Simulation summary

At the transition-state theory on r²SCAN+rVV10 with PBEsol's prefactor level, a single Fe adatom at an A step (with a square microfacet) of Ru(0001) (remark: this method missed its lab check on barriers; the slab's magnetism may be an artefact) shows a terrace hopping rate per path at 25 °C of 4e+08 s⁻¹, a terrace hopping rate per path at 100 °C of 2.4e+09 s⁻¹, a terrace hopping rate per path at 250 °C of 1.9e+10 s⁻¹ and a terrace hopping rate per path at 400 °C of 5.8e+10 s⁻¹.
According to transition-state theory on r²SCAN+rVV10, a single Nb adatom at an A step (with a square microfacet) of Al(111) (remark: this method missed its lab check on barriers; the adatom is metastable, as it's lower once it enters or rearranges the surface; functionals disagree on its spin) has a terrace hopping rate per path at 25 °C of 1.4e+10 s⁻¹ and a terrace hopping rate per path at 100 °C of 4e+10 s⁻¹.